Calculated properties

According to DFT-r2SCAN, an O atom (bonded to 3 In and 1 Zn; 3.39 Å from the defect) at interstitial H (charge -1; as a hydroxyl; nearest metals In at 2.5 Å, Zn at 2.5 Å, In at 2.6 Å, In at 2.7 Å and In at 3.0 Å) in amorphous In-Zn oxide (In:Zn = 2:1) (remark: such values missed their lab check; a learned potential made the glass; it may ionize in a larger cell; metals trap two of the electrons, and in HSE06 such forms are almost never as stable as charge +1) has a ¹⁷O C_Q of -1.78 MHz and a η (EFG) of 0.10.

According to CCSD(T)//ωB97X-D3(BJ), the gas-phase dissociative ionization e⁻ + GeMe3(SMe) → GeMe2(SMe)⁺ + CH3 + 2 e⁻ (remark: not checked against measurements) has a thermochemical reaction threshold ΔE(0 K) of 9.56 eV.

At the r2SCAN+rVV10 level, HfO$_{2}$ (polar orthorhombic, Pca2_1) co-doped with La on 3.12% and Y on 3.12% of cation sites, with charge-compensating vacancies on 1.56% of the O sublattice (stress-free, one quasi-random Hf30LaYO63 cell, single domain, axis 1 the long one and 3 along the polarization as counted from fluorite) (remark: not checked against measurements) shows a d$_{33}$ of -2.5 pm/V, a d$_{31}$ of -2.0 pm/V, a d$_{32}$ of -2.6 pm/V, a d$_{15}$ of -2.4 pm/V, a d$_{24}$ of 6.1 pm/V and a clamped-film piezoelectric coefficient d33,f along c of -3.93 pm/V.

According to r2SCAN on r2SCAN+rVV10 geometries, intact adsorbed HNEt2 on pristine Rh(111) (coverage 1.01 per nm²) has a work function after adsorption of 3.84 eV.